DFT results

Ag2CdTl (Pmm2), -3% uniaxial strain along [100] by DFT (PBE) (remark: doubtful) => Fermi velocity averaged over the Fermi surface 9.390 10⁵ m/s, total energy per atom referenced to zero strain 3.681 meV per atom